[rev-vdW-DF2] the reaction Al(N(CH3)2)2Cl* → Al(N(CH3)2)Cl* + N(CH3)2* on Al-terminated NiAl(100): Al-N bond length in the transition state (breaking bond) = 3.30 angstrom, TS imaginary mode frequency with a frozen slab (absolute value) = 90 1/cm, q_ads(TS), net Bader charge = -1.61 e, ZPE correction to Ea,fwd = -0.07 eV